First-principles data

| compound | symmetry | system | method | result |
|---|---|---|---|---|
| Mg4CdHgS6 | P1 | on the lattice of Mg4CdHgSe6 | BLYP+D3 | electron effective mass 0.22 m_e |
| TlRbLi2TeSe | Pm | +3% biaxial strain in the (001) plane, other dimensions held | r²SCAN | computed band gap 1.88 eV |
| H2TaNbO6 | R3 | - | GGA-PBEsol | hole mass (harmonic mean over directions) 0.912 m_e |
| AsSeBr | P63mc | - | QSGW | computed band gap 2.01 eV |